DFT results

Crystal & Symmetry & Case & Theory & Result \\
\hline
W2OF8 & C2/m & Nb substituting for W, 1 in 6 & HSE06 & calculated maximum gap around the Fermi energy 4.995 eV; calculated energy of the lowest unoccupied state relative to the highest occupied state 0.000 eV \\
ReAu5 & Amm2 & - & HSE06 & calculated bandgap energy 0.00 eV \\